Simulation summary

Within r²SCAN, ordered Hg0.4Zn0.6S0.2Se0.8 [R3m, #160] ((11-20) in-plane biaxial strain of +3.6%) is found to have an elastic strain energy of 20.41 meV atom⁻¹ and a ⟨σ∥⟩ (tension positive) of 3.615 GPa.
Within PET-OMat-S (machine-learned potential), InAuNiSn [P3m1, #156] (under biaxial strain of +1.5% in the (11-20) plane, other dimensions fixed) is found to have an elastic strain energy of 5.180 meV atom⁻¹ and a ⟨σ∥⟩ (tension positive) of 2.632 GPa.